cubic BN, B-on-N antisite defect, charge +1, spin 1/2, about Cs symmetry, nucleus: B with 3 N at 1.52 to 1.54 Å and 1 B at 1.73 Å, 1.73 Å from the atom with the most spin | PBEsol on HSE06 geometries (remark: the ground state is unsure) | isotropic ¹¹B hyperfine coupling constant: 45.9 MHz | ¹¹B anisotropic hyperfine constant b (A∥ = a + 2b): 19.7 MHz | ¹¹B quadrupolar coupling constant CQ: 0.54 MHz | ∫(ρ↑ − ρ↓) dV over the atom's Voronoi cell: 0.193 electrons